First-principles data

| compound | symmetry | case | theory | result |
|---|---|---|---|---|
| La$_{2}$Ru$_{4}$GeSb$_{3}$ | P-4m2 | - | DFT (r2SCAN) | calculated energy gap 0.00 eV |
| beta-SrGeP$_{2}$O$_{8}$ | - | +2.4% biaxial strain in (001), no Poisson relaxation | SevenNet-l3i5 (machine-learned potential) | elastic strain energy 10.61 meV atom⁻¹; mean in-plane stress σ$_{∥}$ (positive = tensile) 5.315 GPa |
| Nb2TaMo | Fm-3m | on the lattice of Nb2WMo | DFT (LDA) | calculated energy gap 0.00 eV |
| TaNbFe | Fmmm | - | hybrid DFT (HSE06) | calculated energy gap 0.00 eV |